compound & space group & system & method & remark & result \\
\hline
hexagonal BN & - & Mg at the B position next to a N antisite on the B site, q=0, S=1/2, approx. C1, expt. lattice & DD-PBE0 on HSE06 geometries & - & combined contribution of all boron atoms to the net spin magnetisation 0.12 electrons; combined contribution of all magnesium atoms to the net spin magnetisation 0.01 electrons; combined contribution of all nitrogen atoms to the net spin magnetisation 0.87 electrons \\
gas-phase dissociative ionization e⁻ + Sc(OH)(OEt)2 → Sc(OEt)2 + OH⁺ + 2 e⁻ & - & - & r2SCAN-D4//ωB97X-D3(BJ) & not checked against measurements & thermochemical threshold at 0 K 18.25 eV \\
HfSiO4 & I41/amd & La on Hf's site next to Ti on Hf's site, in its lowest form at each charge & HSE & not checked against measurements & lowest diagonal component of the elastic dipole tensor in its principal axes, for charge state -1 and a Fermi level at the valence band edge (positive if it swells the crystal) 15.4 eV; middle eigenvalue of the elastic dipole tensor, charge state -1, EF at the valence band maximum (positive for lattice expansion) 15.7 eV; largest principal value of the elastic dipole tensor in charge state -1 with the Fermi level at the VBM (positive for lattice expansion) 19.7 eV \\
the reaction Rh(cyclo[CCH2CH2CHCHCH2CH2CH])(acac)* → Rh(acac)* + cyclo[CCH2CH2CHCHCH2CH2CH]* on Rh(211) & - & acac: acetylacetonate & optB88-vdW//rev-vdW-DF2 & the same calculation in rev-vdW-DF2 missed its lab check; an adsorbate's ring lies on the surface, and has nearly left its metal & transition-state energy relative to the adsorbed reactant 0.06 eV \\
amorphous InGaZnO_x (In/Ga/Zn molar ratio 1/3/2) & - & In atom (with a share of the trapped electrons; neighbours O at 2.28, 2.30, 2.31 and 2.40 Å; nearest metal Ga at 2.81 Å; 3.18 Å from the defect) at interstitial H (charge -1; as a hydroxyl; nearest metals Zn at 2.7 Å, Ga at 2.7 Å, Ga at 2.9 Å, In at 2.9 Å and Ga at 3.2 Å) & r²SCAN & not checked against measurements; a learned potential made the glass; metals trap two of the electrons, and in HSE06 such forms are almost never as stable as charge +1; without the cell's charged background, about 0.2 eV higher per unit of positive charge; with the core hole its sign may differ & initial-state contribution to the In 1s binding energy shift from the average over In atoms in the defect-free film 0.26 eV; change in the atom's initial-state In 1s binding energy on introducing the defect -0.17 eV \\
amorphous oxide of In and Ga in the atomic ratio 1:5 & - & Ga atom (bonded to 4 O; 2.71 Å from the defect) at interstitial H (charge -1; as H on metal; nearest metals Ga at 1.7 Å, Ga at 1.8 Å, Ga at 2.7 Å, Ga at 3.2 Å and Ga at 3.2 Å) & r²SCAN & not checked against measurements; a learned potential made the glass; usually not the lowest form at this charge; without the cell's charged background, about 0.2 eV higher per unit of positive charge; with the core hole its sign may differ & initial-state contribution to the Ga 1s binding energy shift from the average over Ga atoms in the defect-free film 0.07 eV; change in the atom's initial-state Ga 1s binding energy on introducing the defect -0.11 eV \\
amorphous InGaZnO_x (In/Ga/Zn molar ratio 2/1/1) & - & Zn atom (bonded to 4 O; 3.96 Å from the defect) at an O vacancy with one H 2.2 Å away (charge -1; as H on metal; the missing O was bonded to 1 In and 2 Ga; the metals nearest to the vacant site are Ga at 1.0 Å, Ga at 1.8 Å, In at 2.7 Å, In at 3.0 Å and Zn at 3.4 Å) & LAK on r2SCAN geometries & such values missed their lab check; a learned potential made the glass; metals trap two of the electrons, and in HSE06 such forms are almost never as stable as charge +1; the sign means little, as η is near 1 & ⁶⁷Zn quadrupole coupling constant (C_Q) -20.0 MHz \\
bare monoclinic ZrO2(-111) & - & surface O atom (bonded to 3 Zr, and to Zr of the adsorbate; 0.3 Å below the adsorbate-free surface's top heavy atom) beside intact adsorbed ZrCp(NMe2)3, coverage 0.75 per nm² & r2SCAN+rVV10 & - & minimum O–Zr bond length 2.24 Å; longest O–Zr bond length 2.40 Å; length of the O-Zr bond to the adsorbed species 2.13 Å \\
β-Si3N4(0001) with 6.0 F and 6.0 NH per nm² & - & etch step (*N)2SiF2 + CHF3(g) → (*N)SiF3 + *N(CHF2) (CHF3 breaking the Si-N back bond; once the site has reacted with 1 HF; the site also has a dative bond to *NH2), 1.50 nm² cell & r2SCAN+rVV10 & - & barrier ZPE correction (referenced to the adsorbed initial state) -0.05 eV; ZPE correction to the transition-state energy relative to the separated reactants -0.02 eV; ZPE correction to the reactant adsorption energy 0.03 eV; ZPE correction to the reaction energy (separated reactants → product) 0.05 eV \\
Pt3Ge2 & Cmcm & - & GGA-PBEsol & the lattice has imaginary phonons at 295 K in one or more functionals & a-axis lattice constant 3.4763 Å; cell length b 12.1347 Å; unit-cell parameter c 7.5814 Å \\
additional nickel atom in the amorphous MgAl2O4 matrix & - & q = +2, EF = Eg/2 above the VBM, average of the lowest-energy sites of all cells & r2SCAN+rVV10 on r2SCAN geometries & not checked against measurements; a learned potential made the glass & solution energy referenced to bulk Ni 1.86 eV; solution energy relative to an isolated Ni atom -2.99 eV \\
interstitial H defect in the near-interface region of a SiO2/4H-SiC(11-20) stack & - & 4.3 Å from interface 1 in a-SiO2, bonded to 1 O for q = +1 and to 1 Si for q = -1 & TASK & one site in one model; a metastable level in HSE06; its rebonding leaves an atom further out short of a bond; the H stays a proton, with its electrons on the stack's own atoms; not converged with the cell's size; the same calculation in HSE06 missed its lab check & (+1/0) charge transition level above the VBM of 4H-SiC 2.47 eV \\